Computed values

amorphous oxide of In and Zn in the atomic ratio 5:1, metal atom (of those within 4 Å) whose 1s level changes most at an O vacancy (charge +2) | HSE06 on r2SCAN geometries (remark: such values missed their lab check; a learned potential made the glass; some sites include a lasting rearrangement of the glass) | mean abs(C_Q) of ⁶⁷Zn for 6 sites with Zn as that atom 37.6 MHz | lower end of the range of ⁶⁷Zn C_Q magnitudes across 6 sites occupied by zinc 25.4 MHz | greatest magnitude of C_Q = e²qQ/h for ⁶⁷Zn among 6 sites where the species is Zn 55.4 MHz | variability (1 SD) in the magnitude of the ⁶⁷Zn QCC (C_Q) across 6 Zn-occupied sites 10.0 MHz
MoO₂Br₂* → MoOBr₂* + O* on Mo(321) with 10.8 × 10¹⁴ O atoms/cm² present beforehand, in-plane cell area 1.11 nm² | RPBE//rev-vdW-DF2 (remark: the barrier may be too high, as the path starts above the reactants' lowest state; the saddle has no imaginary mode on a rigid slab; the surface itself rearranges; the layer rearranges into a higher form than its reference, and a lower one may exist) | Ea,app (from the gas-phase reactant) -0.18 eV | TS energy shift, covered minus clean surface, gas-referenced 4.01 eV
monoclinic (P21/c) Hf0.5Zr0.5O2 with Ge on 6.25% of the cation sites and Ti on 6.25% of the cation sites, stress-free, one quasi-random Hf14Zr14Ge2Ti2O64 cell | HSE06 on r2SCAN+rVV10 geometries (remark: not checked against measurements) | top of the occupied states relative to that of the polar Pca2_1 phase, anion-aligned 0.07 eV | conduction band minimum relative to that of the polar Pca21 phase (aligned at the anions) 0.06 eV
clean Cu(111) surface, Ge atom (bonded to 4 N) of intact adsorbed Ge(NMe2)4, adsorbed at an areal density of 1.14/nm² | r2SCAN on r2SCAN+rVV10 geometries (remark: the hole is probably overscreened in this small cell) | Bader charge on core-ionised Ge, counting the hole's positive charge 2.16 e | number of electrons gained by the adsorbate on core-hole formation from Bader analysis, which overestimates the charge transfer 0.55
cobalt monosilicide (CoSi) [#198], self-supporting film (orientation (111), thickness 0.76 nm), asymmetric 12-layer slab, Co-terminated top cut 0.71 Å above the underlying Si layer, ordered O adlayer of 3 atoms nm⁻² on top | DFT (r2SCAN) (remark: magnetic here, unlike the bulk, perhaps spuriously; functionals differ widely on its moments) | Fermi-level DOS normalized per conductor atom 0.139 states/(eV atom)
pentatitanium trisilicide (Ti₅Si₃) [#193], N at a vacancy of Si near Si on Ti's site, one Ti(4d) atom replaced | DFT (r2SCAN) (remark: probably only metastable against splitting into two defects) | relaxation volume V_rel calculated with a supercell of 192 lattice sites -10.9 Å^3 | shortest defect–Ti distance 1.96 Å
H-terminated diamond(111), with one H on each top C atom, ordered monolayer of the alkene C12H7F17 (C-H* + R-CH=CH2 → C-CH2CH2R*, R = 1H,1H,2H,2H-perfluorodecyl), grafting density 3.04 molecules/nm², 1 per simulation cell | r2SCAN+rVV10 on rev-vdW-DF2 geometries (remark: not checked against measurements) | ΔE_rxn per molecule (vs uncoated surface + gas, negative if favourable) -1.30 eV
reaction Ru(Me-amd)2(CO)2* → Ru(Me-amd)2(CO)* + CO* on Ru(0001) precovered with 1.3 Me-amd per nm², 1.59 nm² cell, Me-amd: N,N'-dimethylacetamidinate | rev-vdW-DF2 (remark: this method missed its lab check on clean surfaces' barriers; the search may have missed a lower arrangement of the layer; the clean surface was searched harder than the layer) | TS energy shift, covered minus clean surface, gas-referenced 0.43 eV
hexagonal lanthanum oxide [#164], cobalt-on-lanthanum substitution (Co_La), charge +2, spin 3, about Cs symmetry, nucleus: Co with 4 O at 1.79 to 1.84 Å, part of the defect and with the most spin | DD-PBE0 on HSE06 geometries (remark: a lower, rearranged state exists) | spin density integrated over the atom's Voronoi cell 3.222 electrons
MoBr₄ adsorbed on Cl-precovered (7.4 nm⁻²) Si-terminated Mo₃Si(110), in-plane cell area 1.35 nm² | r2SCAN+rVV10//rev-vdW-DF2 (remark: the same calculation in rev-vdW-DF2 missed its lab check on clean surfaces; the layer rearranges into a higher form than its reference, and a lower one may exist; it may split as it lands; it binds differently on the clean surface) | change in adsorbate binding energy from the clean surface (positive = weakened, negative = strengthened) 2.45 eV
α-quartz silica, carbon–phosphorus complex (C_O–P_Si), total magnetic moment 1 μB for q = +2 and 2 μB for q = +1, metastable configuration at q = +1 | HISS (remark: one charge is never the lowest (negative U); it has rearranged away from the named sites; a lower electronic state was found; the pair isn't bound at some charges; one vibration describes it poorly; such values missed their lab check) | electron–phonon coupling strength (Huang–Rhys factor) in charge state +2, from the geometry of charge state +1 79 | ħΩ (charge +2, +2/+1 configuration coordinate) 24 meV | electron–phonon coupling strength (Huang–Rhys factor) in charge state +1, from the geometry of charge state +2 190 | ħΩ (charge +1, +2/+1 configuration coordinate) 16 meV | emission FWHM at 0 K for hole capture in charge state +1 0.52 eV
polar orthorhombic (Pca21) HfO2 with Y on 12.5% of the cation sites and compensating vacancies on 3.12% of the O sites, with the dopants clustered on neighbouring sites, stress-free, Hf28Y4O62 cell, uniform polarization reversal through the tetragonal structure | r2SCAN+rVV10 (remark: this method missed its lab check; real films switch at far lower fields) | intrinsic coercive field from the maximum slope of the switching path, forward 16.2 MV/cm | intrinsic Ec from the steepest slope of the path (backward) 6.2 MV/cm
Rh(CH₂CHCH₂)(CO)₂ on Si-terminated MnP-type RhSi(011) (cell axes b < a < c) pre-covered with 7.6 Cl/nm², in-plane cell area 1.58 nm² | optB88-vdW//rev-vdW-DF2 (remark: a rough estimate, and no saddle) | ΔE_pen of the molecule through the layer, relative to the free gas-phase molecule 0.18 eV
the gas-phase addition WO2Cl2 + SiH2Cl2 → WO(SiH2ClO)Cl3 | ωB97M-V//ωB97X-D3(BJ) (remark: not checked against measurements) | ΔG_rxn (100 °C, 1 bar) 5.6 kJ mol⁻¹ | ΔG_rxn (200 °C, 1 bar) 24.2 kJ mol⁻¹
AlSc [#221], Co impurity, chemical potentials bounded by the elemental phases or spontaneous vacancy formation, competing compounds not considered | PBEsol on r2SCAN geometries (remark: the same calculation in r2SCAN missed its lab check; this route is in doubt) | activation energy for Al-vacancy-mediated diffusion at equilibrium under Sc-rich conditions, referenced to the most stable site 2.96 eV | equilibrium activation energy Q for diffusion via Al vacancies in the Al-rich limit, measured from its lowest-energy site 4.34 eV
surface dissociation step SiCl₃F* + * → SiCl₂F* + Cl* on Co/Si-terminated CoSi₂(110) | r2SCAN+rVV10//rev-vdW-DF2 (remark: the same calculation in rev-vdW-DF2 missed its lab check) | activation energy from the adsorbed reactant 0.53 eV | Ea,app (from the gas-phase reactant) 0.05 eV
H-terminated Si(100)-(2×1) (one H per dimer atom), band of the symmetric Si-O stretch of O bonded to C and Si (mixed with the Si-C stretch of CH2 bonded to C and Si; one mode per cell) at the reacting site after the step Si-H* + Si(nPr)(OMe)3 → Si-Si(nPr)(OMe)2* + MeOH, in-plane cell area of 1.2 nm² | r2SCAN+rVV10 (remark: the product may have lower forms) | share of the assigned vibration in the band 47 %
gallium nitride (GaN), indium–vacancy complex (In_Ga–V_Ga), charge -1, spin 1, about Cs symmetry, nucleus: Ga with 4 N at 1.85 to 1.98 Å, 3.3 Å from the atom with the most spin, mean of 2 alike | hybrid DFT (HSE06) (remark: the isotropic part lacks core polarization) | gallium-69 contact hyperfine constant -7.13 MHz | b(⁶⁹Ga) (axial hf term, A∥ = a + 2b) 0.33 MHz
h-boron nitride [#194], carbon–magnesium complex (C_B–Mg_B), at the measured lattice, charge +1, spin 1/2, about C1 symmetry, nucleus: N with 3 B at 1.45 to 1.46 Å, 2.41 Å from the atom with the most spin | r2SCAN on HSE06 geometries (remark: the sign means little, as η is near 1) | ¹⁴N quadrupole coupling constant e²qQ/h 0.22 MHz
F-covered AlN(0001) having three F atoms for each four uppermost Al, at an adsorbed HF coverage of 6.0 nm⁻², removal of one surface atom as AlF3(g), surface area of 1.00 nm² per cell | r2SCAN+rVV10 (remark: not checked against measurements; a rebuilt layer, which a real surface needn't reach; an upper bound; the polar slab has an unscreened field) | ΔE_removal at the most favorable site found, with any ligands drawn from the surface 3.09 eV
monoclinic ZrO2 [P21/c], Pd on Zr's site, charge +2, spin 1, about C1 symmetry, nucleus: O with 3 Zr at 2.03 to 2.22 Å, 2.72 Å from the atom with the most spin | PBEsol on HSE06 geometries (remark: a lower, rearranged state exists) | ¹⁷O Fermi contact term -3.39 MHz | axial component of the ¹⁷O hyperfine tensor, (A∥ − A_iso)/2 -6.85 MHz | oxygen-17 quadrupole coupling constant (QCC) -1.64 MHz | spin density integrated over the atom's Voronoi cell 0.095 electrons
monoclinic HfO₂(001) after amination, bearing bridging NH₂ at 3.8 nm⁻² and bridging OH at 3.8 nm⁻², band of the symmetric N-H stretch of NH2 bonded to two Hf (one mode per cell) at the reacting site before the step N-H* + SiMe3(NMe2) → N-SiMe3* + HNMe2, in-plane cell area of 1.1 nm² | r2SCAN+rVV10 (remark: not checked against measurements) | out-of-plane IR intensity per cell 1.4 km/mol
amorphous oxide of Ga and Zn in the atomic ratio 1:1, O atom (bonded to 1 Ga and 2 Zn at 1.80 to 1.94 Å) (the lower in coupling of 2 such), quenched structure 7, no defects | LAK on r2SCAN geometries (remark: such values missed their lab check; a learned potential made the glass) | ¹⁷O quadrupole coupling C_Q (eQV_zz/h) 3.42 MHz
reaction SiHCl3* → SiHCl2* + Cl* on Si-terminated IrSi(011) (axes b < a < c) precovered with 7.6 Cl per nm², in-plane cell area 1.57 nm² | optB88-vdW//rev-vdW-DF2 (remark: the same calculation in rev-vdW-DF2 missed its lab check on clean surfaces' barriers; the layer rearranges into a higher form than its reference, and a lower one may exist) | activation energy from the adsorbed reactant 1.95 eV | Ea,app (from the gas-phase reactant) 1.49 eV